According to LDA + Kubo-Greenwood on PBEsol geometries, randomly placed Zr vacancies in Al3Zr (space group I4/mmm) (D023 structure, 5.8 per 100 lattice sites, or 23% of the Zr sites, atoms at rest, averaged over directions) (remark: not checked against measurements) has a residual resistivity of 145 μΩ cm and a residual resistivity per defect concentration of 25 μΩ cm per % of sites.
According to ωB97M-V//ωB97X-D3(BJ), the gas-phase dissociation Si(NH2)(OMe)2 → Si(NH2)(OMe) + OCH3 (remark: not checked against measurements) has a bond dissociation energy at 0 K of 2.58 eV.
At the DFT-PBEsol level, Fe2P-type Pt2Ge (space group P-62m) (r2SCAN structure) shows a mean Fermi velocity of 7.17 ×10⁵ m/s.
According to r2SCAN+rVV10+SOC, Mo on W's site beside a vacancy of Se in free-standing monolayer 2H-WSe2 (remark: such values missed their lab check) has a transition level above valence band (0/-1) of 1.11 eV, a transition level below conduction band (0/-1) of 0.31 eV and a transition level relative to the vacuum level (0/-1) of -3.98 eV.